First-principles data

InSbTe3 [C2/m], atomically thin sheet, 1 monolayer; PBE+D3(BJ); cleavage energy: 0.4 J/m2
Sn2WCrS8 [Pmm2], atomically thin sheet, 2 ML; rev-vdW-DF2; cleavage energy: 0.8 J/m2
ReVS3Te [Pmn21], sheet, 2 layers; PBE+D3(BJ); cleavage energy: 0.7 J/m2
NbSSe [P-3m1], atomically thin sheet, 1 monolayer; PBE+D3(BJ); cleavage energy: 0.5 J/m2